Computed values

Calculations on trigonal In₆Cs₂Ge₃Te₁₄ [P-3m1] with r2SCAN+rVV10 shifted to the HSE06 gap yield a static refractive index n(0) of 2.79, an ion-clamped dielectric constant of 7.76, a refractive index n (λ = 589 nm) of 3.26, a birefringence in the long-wavelength limit of 0.038, a double refraction for 589 nm light of 0.077 and a direct-transition absorption onset at α = 1 × 10⁴ cm⁻¹ of 1.92 eV. With r2SCAN shifted to the HSE06 gap, we obtain for triclinic Ag₂HP₃O₉ [P-1] a static refractive index n(0) of 1.69, an ion-clamped dielectric constant of 2.86, a refractive index n (λ = 589 nm) of 1.71, a birefringence in the long-wavelength limit of 0.024, a double refraction for 589 nm light of 0.024 and an Abbe's number of 54. With r2SCAN shifted to the HSE06 gap + spin-orbit coupling, we obtain for PbP6N12H4 [Fmm2] a static refractive index n(0) of 2.01, an ion-clamped dielectric constant of 4.02, a refractive index n (λ = 589 nm) of 2.05, a birefringence in the long-wavelength limit of 0.018, a double refraction for 589 nm light of 0.022 and an Abbe's number of 33. With r2SCAN shifted to the HSE06 gap, we obtain for orthorhombic RhCuCsF₆ [Imma] a static refractive index n(0) of 1.65, an ion-clamped dielectric constant of 2.73, a refractive index n (λ = 589 nm) of 1.69, a birefringence in the long-wavelength limit of 0.018, a double refraction for 589 nm light of 0.017 and an Abbe's number of 23. Calculations on TlNbO3 [R-3] with r2SCAN+rVV10 shifted to the HSE06 gap yield a static refractive index n(0) of 2.26, an ion-clamped dielectric constant of 5.12, a refractive index n (λ = 589 nm) of 2.36, a birefringence in the long-wavelength limit of 0.108, a double refraction for 589 nm light of 0.121 and an Abbe's number of 17. Calculations on triclinic RuPuF₆ [P-1] with r2SCAN shifted to the HSE06 gap yield a static refractive index n(0) of 1.79, an ion-clamped dielectric constant of 3.22, a refractive index n (λ = 589 nm) of 1.96, a birefringence in the long-wavelength limit of 0.279, a double refraction for 589 nm light of 0.585 and a direct-transition absorption onset at α = 1 × 10⁴ cm⁻¹ of 2.35 eV. With r2SCAN shifted to the HSE06 gap, we obtain for triclinic ThP₄O₁₂ [P-1] a static refractive index n(0) of 1.62, an ion-clamped dielectric constant of 2.61, a refractive index n (λ = 589 nm) of 1.63, a birefringence in the long-wavelength limit of 0.026, a double refraction for 589 nm light of 0.027 and an Abbe's number of 77. With r2SCAN shifted to the HSE06 gap, we obtain for SmScGe2O7 [C2] a static refractive index n(0) of 1.82, an ion-clamped dielectric constant of 3.30, a refractive index n (λ = 589 nm) of 1.84, a birefringence in the long-wavelength limit of 0.053, a double refraction for 589 nm light of 0.055 and an Abbe's number of 48. Calculations on orthorhombic Ga₄AgS₇ [Pmn2₁] with r2SCAN+rVV10 shifted to the HSE06 gap yield a static refractive index n(0) of 4.12, an ion-clamped dielectric constant of 17.0, a birefringence in the long-wavelength limit of 3.603, a double refraction for 589 nm light of 1.524, a direct-transition absorption onset at α = 1 × 10⁴ cm⁻¹ of 0.51 eV and a calculated absorption onset energy minus bandgap of 0.00 eV. Calculations on monoclinic ordered AuAlSe₀.₅S₁.₅ [C2] with r2SCAN shifted to the HSE06 gap yield a static refractive index n(0) of 2.53, an ion-clamped dielectric constant of 6.42, a refractive index n (λ = 589 nm) of 2.69, a birefringence in the long-wavelength limit of 0.061, a double refraction for 589 nm light of 0.073 and an Abbe's number of 12. With r2SCAN+rVV10 shifted to the HSE06 gap, we obtain for monoclinic ZrAgKTe₃ [P2₁/m] a static refractive index n(0) of 3.14, an ion-clamped dielectric constant of 9.88, a refractive index n (λ = 589 nm) of 3.66, a birefringence in the long-wavelength limit of 0.576, a double refraction for 589 nm light of 1.141 and a direct-transition absorption onset at α = 1 × 10⁴ cm⁻¹ of 0.90 eV. Calculations on cubic ordered Sr₀.₅Ca₀.₅Ge₂ [F-43m] with r2SCAN shifted to the HSE06 gap (remark: The value of refractive_index_at_long_wavelengths lies beyond what a crystal can have, so it's doubtful) yield a static refractive index n(0) of 9.34, an ion-clamped dielectric constant of 87.2, a refractive index n (λ = 589 nm) of 1.41, a direct-transition absorption onset at α = 1 × 10⁴ cm⁻¹ of 0.37 eV, a calculated absorption onset energy minus bandgap of 0.10 eV and a direct-transition absorption onset at α = 10 × 10⁴ cm⁻¹ of 0.65 eV. With r2SCAN shifted to the HSE06 gap, we obtain for rhombohedral Cd₄NaP₃ [R-3m] a static refractive index n(0) of 3.34, an ion-clamped dielectric constant of 11.1, a refractive index n (λ = 589 nm) of 4.21, a birefringence in the long-wavelength limit of 0.253, a double refraction for 589 nm light of 0.029 and a direct-transition absorption onset at α = 1 × 10⁴ cm⁻¹ of 0.74 eV. Calculations on triclinic C₈H₈Cl₃N₃O₄S₂ [P-1] with r2SCAN+rVV10 shifted to the HSE06 gap yield a static refractive index n(0) of 1.77, an ion-clamped dielectric constant of 3.14, a refractive index n (λ = 589 nm) of 1.81, a birefringence in the long-wavelength limit of 0.274, a double refraction for 589 nm light of 0.323 and an Abbe's number of 24. With r2SCAN+U shifted to the HSE06 gap, we obtain for monoclinic CsUP₂O₈ [C2/m] a static refractive index n(0) of 1.67, an ion-clamped dielectric constant of 2.78, a refractive index n (λ = 589 nm) of 1.70, a birefringence in the long-wavelength limit of 0.017, a double refraction for 589 nm light of 0.020 and an Abbe's number of 28. Calculations on trigonal LaBaLiCl₆ [P-31c] with r2SCAN+rVV10 shifted to the HSE06 gap yield a static refractive index n(0) of 1.67, an ion-clamped dielectric constant of 2.80, a refractive index n (λ = 589 nm) of 1.69, a birefringence in the long-wavelength limit of 0.016, a double refraction for 589 nm light of 0.017 and an Abbe's number of 46.